| crystal | symmetry | system | theory | remark | result |
|---|---|---|---|---|---|
| a parallel bilayer of CdI2-type ZnBr2 on ZrS2 in AbC AbC stacking | - | sites lettered from the bottom, anions in capitals, strained to a common lattice | r²SCAN+rVV10 | not checked against measurements | interlayer spacing d (between the facing atomic planes) 3.147 angstrom; potential step (top vacuum minus bottom vacuum) 85.7 mV; ω$_{shear}$ (rigid layers) 16.5 cm⁻¹; rigid-layer breathing mode frequency 33.7 cm⁻¹; interlayer electron transfer (bottom to top) -2.30 ×10¹² cm⁻² |
| (2×1)-reconstructed Ge(100) surface with each dimer atom capped by a single H | - | band of the bend of GeH bonded to three Ge (8 modes per cell) at the reacting site before the step Ge-H* + Hf(NMe2)4 → Ge-Hf(NMe2)3* + HNMe2, slab model with a cell area of 1.3 nm² | DFT-PBEsol | not checked against measurements | infrared band strength per cell for out-of-plane polarisation 0.9 km/mol |
| reaction Si3H8* → SiH3SiH2* + SiH3* on Ru/Si-terminated CsCl-type RuSi(110) precovered with 7.2 Cl per nm² | - | periodic surface cell of 0.97 square nanometres | optB88-vdW//rev-vdW-DF2 | the same calculation in rev-vdW-DF2 missed its lab check on clean surfaces' barriers; the surface itself rearranges; the layer rearranges into a higher form than its reference, and a lower one may exist; the clean surface was searched harder than the layer; only an estimate, as no saddle converged | change in transition-state energy from the clean surface, with both energies relative to the gas 1.01 eV |
| Si$_3$H$_8$ adsorbed on the Ni/Si-terminated (111) surface of NiSi at an acetylacetonate precoverage of 1.9 nm⁻² | - | 1.54 nm² cell, acac: acetylacetonate | RPBE//rev-vdW-DF2 | the same calculation in rev-vdW-DF2 missed its lab check on clean surfaces; an adsorbed state may be short-lived; the clean surface's cell may differ in width | change in E$_{ads}$ with respect to the pristine surface (positive = less strongly bound) 0.22 eV |
| gaseous Rh(CO)(PH3) | - | name: carbonyl(phosphine)rhodium | G0W0@ωB97X-D3(BJ)//ωB97X-D3(BJ) | not checked against measurements | binding energy of occupied level 13, counted from the highest, with levels of like energy grouped 21.7 eV; binding energy of occupied level 14, counted from the highest, with levels of like energy grouped 34.6 eV |
| homogeneous gas reaction in which AlHCl$_2$ and SiH$_4$ swap ligands to yield AlH$_2$Cl and SiH$_3$Cl | - | - | ωB97M-V//ωB97X-D3(BJ) | - | quantum tunnelling correction factor at 100 °C from the Eckart model for the highest transition state 1; quantum tunnelling correction factor at 200 °C from the Eckart model for the highest transition state 1; quantum tunnelling correction factor at 300 °C from the Eckart model for the highest transition state 1; quantum tunnelling correction factor at 400 °C from the Eckart model for the highest transition state 1 |
| baddeleyite-type HfO$_2$ | - | W-vacancy pair (WHf–VO), O site in a shell of 3 Hf, mean radius 2.08 Å, charge states -2 and -3 with net moments of 2 μB and 1 μB respectively | HISS | the spin is unsure; such values missed their lab check | vertical absorption energy for exciting an electron from the defect at charge -3 to the conduction band 1.59 eV |
| amorphous oxide with a metal composition of In:Ga:Zn = 2:1:2 | - | In atom (bonded to 6 O; 3.56 Å from the defect) at an O vacancy holding one H (charge -1; as H on metal; the missing O was bonded to 2 In and 1 Ga; nearest metals Ga at 1.6 Å, In at 1.6 Å, In at 2.8 Å, Ga at 3.2 Å and Zn at 3.5 Å) | HSE06 on r²SCAN geometries | such values missed their lab check, which had only other elements; a learned potential made the glass; it may ionize in a larger cell; metals trap two of the electrons, and in HSE06 such forms are almost never as stable as charge +1 | ¹¹⁵In quadrupole coupling C_Q (eQV_zz/h) 217 MHz |
| wurtzite ZnO | P6$_3$mc, no. 186 | Cu-Li pair (CuZn–LiZn), charge 0, spin 1, about Cs symmetry, nucleus: Zn with 4 O at 1.96 to 1.97 Å, 3.21 Å from the atom with the most spin, mean of 2 alike | DD-PBE0 on HSE06 geometries | the isotropic part lacks core polarization | a$_{iso}$(⁶⁷Zn) -4.45 MHz; ⁶⁷Zn dipolar hyperfine coupling T (A∥ = a$_{iso}$ + 2T) -0.45 MHz |
| V_O with NH added, near the amorphous Al$_2$O$_3$/amorphous InGaZnO$_4$ interface | - | at a depth of 6.4 Å in amorphous InGaZnO$_4$ from interface 1 | HISS | one site in one model; a metastable level in HSE06; the passivant doesn't stay bonded at the defect; the defect moves or rebonds away from this site; includes a wider rearrangement of the stack; an unsure charge correction; its depth differs with its charge; the same calculation in HSE06 missed its lab check | (+6/+5) charge transition level above the VBM of amorphous InGaZnO$_4$ 1.57 eV |
| interstitial Mo in amorphous ZrO$_2$ | - | charge +4 e, most stable site in each amorphous cell, cell-averaged | DFT-r2SCAN | a learned potential made the glass | QTAIM charge of Mo 2.26 e; total spin moment of the cell 2 μ_B |
| CdSe | P6$_3$mc, no. 186 | WZ, [2$\bar{1}$$\bar{1}$0] tension, other σ$_{ij}$ = 0 | RPBE | - | true stress in tension at 1% strain 0.40 GPa; true stress in tension at 2.5% strain 0.97 GPa; true stress in tension at 5% strain 1.86 GPa; true stress in tension at 7.5% strain 2.63 GPa; true stress in tension at 10% strain 3.29 GPa; true stress in tension at 12.5% strain 3.84 GPa |
| Al$_2$Se$_2$Te quintuple layer of α-In$_2$Se$_3$ type (Te-Al-Se-Al-Se from the top) | - | reversed form (fourfold metal above) on the polar form's lattice, polar form being the one with its fourfold metal below | DFT (LDA) | not checked against measurements | E$_{VBM}$ − E$_{vac}$ (top side) -5.004 eV; CBM energy referenced to the top-surface vacuum level -3.178 eV |
| a 3-atom Mg cluster on TiN(111), with a full layer of F in the places of the next N | - | unreacted with the surface | RPBE | the same calculation in r2SCAN+rVV10 missed its lab check; an idealized termination | energy difference between heaped or upright and flat-lying structures (former minus latter) -0.19 eV |
| AlHI2 adsorbed on Al-terminated NiAl(100) | - | - | detailed balance with unit sticking on optB88-vdW//rev-vdW-DF2 | the same calculation in rev-vdW-DF2 missed its lab check on binding energies | log10 k$_{des}$ (s⁻¹) at 200 °C -13.7; log10 k$_{des}$ (s⁻¹) at 300 °C -8.4; log10 k$_{des}$ (s⁻¹) at 400 °C -4.7 |
| hexagonal GeO$_2$ | - | K at an interstitial site (K$_{i}$), lowest-energy structure on the migration pathway | DFT-PBEsol | not checked against measurements | ΔV$_{rel}$ (q = +1, E$_F$ = E$_V$) 33.1 Å^3; trace of the relaxation volume tensor for q = +1, E$_F$ at the CBM 38.1 Å^3 |
| TaF$_5$(PH$_3$) → TaF$_5$ + PH$_3$ (gas phase) | - | - | CCSD(T)//ωB97X-D3(BJ) | not checked against measurements | bond cleavage energy at 0 K 0.59 eV |
| amorphous oxide with a metal composition of In:Ga:Zn = 2:3:1 | - | Ga atom (with a share of the trapped electrons; neighbours O at 1.85, 1.87 and 2.06 Å; nearest metal Ga at 2.47 Å; 1.79 Å from the defect) at an O vacancy holding one H (charge -1; as H on metal; the missing O was bonded to 1 In, 2 Ga and 1 Zn; nearest metals Ga at 1.6 Å, Ga at 1.8 Å, Zn at 2.5 Å, In at 2.8 Å and Ga at 3.3 Å) | LAK ΔSCF on r²SCAN geometries | not checked against measurements; a learned potential made the glass; metals trap two of the electrons, and in HSE06 such forms are almost never as stable as charge +1; without the cell's charged background, about 0.2 eV higher per unit of positive charge | Ga 2p binding energy relative to the average for gallium in the defect-free film -0.42 eV |
| wurtzite ZnO alloyed with Li and Ga at 25% and 25% of the cation sites, respectively | - | stress-free, single Zn$_{24}$Li$_{12}$Ga$_{12}$O$_{48}$ special quasirandom structure, lowest-barrier path found without constraints for polarization reversal in 48 formula units | HSE06 on r²SCAN+rVV10 geometries | - | calculated band-gap energy (at the transition state) 2.11 eV |
| clean bixbyite In$_2$O$_3$(111) surface | - | etch step ClF3(g) → ClF2 (on 1 In and 1 O) + F (on 2 In) (ClF3 breaking its Cl-F bond), lateral cell size: 1.78 nm² | RPBE//r²SCAN+rVV10 | not checked against measurements; a lower path may exist | E$_a$ (reverse) 2.31 eV |
| transition state 2 for Si-N bond breaking in the silicon nitride model cluster Si(NHSiH$_3$)$_2$F-NHSiH$_3$ by H$_3$O⁺ in aqueous acid | - | 3 further explicit waters, etchant at 1 mol/L, associative path; at this point: H transfer | B3LYP-D4/C-PCM | - | Si(central)–N(leaving) bond length 2.023 angstrom |
| freestanding (001)-oriented monoclinic ZrO$_2$ (P21/c) thin film with a thickness of 6 cation layers | - | bare 2×1 supercell of 54 Å² with 2 Sm substituting for Zr and 1 O vacancy, dopants in cation layer 2 from the surface | r²SCAN+rVV10 | this method missed its lab check; includes a lasting rearrangement of the host; the doped film is only metastable with the dopants in the middle; includes a rearrangement of a face with the dopants in the middle | samarium segregation energy relative to the mid-slab position, negative values favorable -0.487 eV per Sm |
| amorphous In-Ga oxide (In:Ga = 1:1) | - | In atom (bonded to 5 O; 3.57 Å from the defect) at an O vacancy (charge 0; the missing O was bonded to 1 In and 2 Ga; nearest metals Ga at 1.4 Å, In at 1.9 Å, Ga at 2.2 Å, In at 3.6 Å and Ga at 3.7 Å) | HSE06 on r²SCAN geometries | such values missed their lab check, which had only other elements; a learned potential made the glass | ¹¹⁵In quadrupole coupling C_Q (eQV_zz/h) -265 MHz |
| WF$_6$ on Si-terminated tetragonal WSi$_2$(112) with 18.5 preadsorbed W atoms per nm² | - | periodic surface cell of 1.24 square nanometres | rev-vdW-DF2 | this method missed its lab check on clean surfaces; an adsorbed state may be short-lived; it may split as it lands; the layer is metastable; it binds differently on the clean surface | change in E$_{ads}$ with respect to the pristine surface (positive = less strongly bound) -3.63 eV |
| unsupported 6-cation-layer Hf$_{0.5}$Zr$_{0.5}$O$_2$ (101) slab cleaved from the tetragonal P42/nmc phase | - | Miller indices referred to a 3.6 × 3.6 × 5.2 Å cell, Hf and Zr alternating plane by plane, unpassivated, 2 Sm on Hf sites and 1 O vacancy per 45 Å² surface cell, dopants in the central layers | r²SCAN+rVV10 | not checked against measurements; the doped film is only metastable; includes a rearrangement of a face | E$_{sol}$(Sm), bixbyite Sm$_2$O$_3$ consumed, monoclinic HfO$_2$ released -0.188 eV per Sm; magnitude of the doping-induced change in the vacuum-level step 0.50 eV |
| gaseous Ga(OAc)2 | - | name: bis(acetato)gallium | G0W0@ωB97X-D3(BJ)//ωB97X-D3(BJ) | not checked against measurements | binding energy of occupied level 7, counted from the highest, with levels of like energy grouped 13.6 eV; binding energy of occupied level 8, counted from the highest, with levels of like energy grouped 14.1 eV; binding energy of occupied level 9, counted from the highest, with levels of like energy grouped 14.7 eV; binding energy of occupied level 10, counted from the highest, with levels of like energy grouped 14.8 eV; binding energy of occupied level 11, counted from the highest, with levels of like energy grouped 16.2 eV; binding energy of occupied level 12, counted from the highest, with levels of like energy grouped 16.4 eV |
| pristine (110) facet of Mo | - | ordered monolayer of the sulfonic acid C10H5F17O3S (R-SO3H → RSO3* + ½ H2, R = 1H,1H,2H,2H-perfluorodecyl), packing density 3.58 molecules/nm², 1 per supercell | optB88-vdW on rev-vdW-DF2 geometries | this kind of calculation missed its lab check; such changes were mostly too negative; noisy by about 0.05 eV | work function difference (coated minus uncoated) -0.05 eV |
| the gas-phase dissociative electron attachment e⁻ + LaCl3(py) → LaCl2(py)⁻ + Cl | - | py: pyridine | B2GP-PLYP-D3(BJ)//ωB97X-D3(BJ) | not checked against measurements | minimum energy thermochemically required for the reaction at 0 K 3.21 eV |
| zircon-type HfSiO$_4$ | - | Ni atom occupying a Hf lattice site (NiHf), N↑ − N↓ equivalent to 2 μB at q = -2 and 1 μB at q = -3 | HISS | such values missed their lab check | vertical absorption energy for exciting an electron from the defect at charge -3 to the conduction band 2.05 eV; E$_{em}$ for hole capture at q = -3 (vertical, if radiative) 6.16 eV |
| pristine gold (111) substrate | - | Si atom (in ClH2Si; bonded to 2 H and Cl, and to Au of the surface) of the adsorbed product of the step SiH2Cl2 → SiH2Cl* + Cl*, adsorption density 0.86 nm⁻² | r²SCAN ΔSCF on r²SCAN+rVV10 geometries | its lab check passed, but had no case like this; the real surface's full reconstruction is left out; the product may have lower forms | binding energy of the Si 2p3/2 photoemission line (zero at the Fermi level, calibrated using one measured line) 100.05 eV |
| Zn segregated to the Σ11 (332)[1$\bar{1}$0] symmetric tilt GB in face-centred cubic Cu | - | Cu-site substitution, solute areal density 3.34 nm⁻² | DFT-r2SCAN | - | d$_{min}$(Zn-Zn) 2.53 angstrom; smallest distance between an zinc atom and any copper atom 2.54 angstrom; zinc solute charge by Bader partitioning 0.21 e; expansion normal to the boundary relative to the clean boundary 0.05 angstrom |
| bare α-Al2O3(1-102) | - | C atom (bonded to 2 H, C and S) of intact adsorbed EtSH, coverage 0.82 per nm² | r²SCAN ΔSCF on r²SCAN+rVV10 geometries | not checked against measurements; at best metastable, as a reacted form is lower | C 1s chemical shift relative to C bonded to 2 H, C and S in gas-phase ethyl mercaptan -0.17 eV; initial-state part of the C 1s shift (relative to C bonded to 2 H, C and S in gaseous EtSH) 0.93 eV; final-state (screening) part of the C 1s shift (relative to C bonded to 2 H, C and S in gaseous EtSH) -1.10 eV |